Simulation summary

According to r2SCAN with a full core hole, an O atom (neighbours Zn at 1.94 Å (which has 4 O), Zn at 1.97 Å (4 O), Zn at 1.99 Å (4 O), In at 2.25 Å (6 O)) in amorphous 1:1:2 indium-gallium-zinc oxide (defect-free, quenched sample 3, 1 eV broadening, energy scale calibrated to ZnO's measured peak) (remark: such values missed their lab check; a learned potential made the glass) has a photon energy at which the O K-edge absorption cross section first reaches 0.25 Mb of 532.08 eV, an O K-edge absorption centroid position in the 528–548 eV window of 538.66 eV, a X-ray absorption peak energy E$_{p}$ (O K edge, 1st of 3 peaks) of 535.0 eV, an absorption peak position E$_{peak}$ at the O K edge (peak 2 of 3) of 537.2 eV and an O K-edge absorption peak energy (3rd of 3 peaks) of 545.7 eV.

According to PBEsol on r2SCAN geometries, Si migration by the vacancy mechanism in TaN [P-6m2] (on N's site, paired with a vacancy of N) (remark: not checked against measurements; activation energies built on it missed their lab check) has a barrier to migration parallel to the (001) plane of 4.14 eV, an E$_{m}$ (3D), upper bound of 7.19 eV and a peak energy of the highest impurity–vacancy exchange step, measured from the most strongly bound impurity–vacancy pair of 2.88 eV.